{"compound": "orthorhombic Ta6CrFe5", "space_group": "Cmmm, No. 65", "method": "r2SCAN meta-GGA", "formation energy [eV/atom]": 0.0}
{"compound": "rhombohedral Mg2Al3Ge", "space_group": "R-3m, No. 166", "method": "r2SCAN meta-GGA", "formation energy [eV/atom]": 0.0}
{"compound": "trigonal KCaSbI6", "space_group": "P312, No. 149", "method": "r2SCAN+rVV10", "formation energy [eV/atom]": -1.1}
{"compound": "orthorhombic LaY3P4", "space_group": "Cmmm, No. 65", "method": "r2SCAN meta-GGA", "formation energy [eV/atom]": -1.8}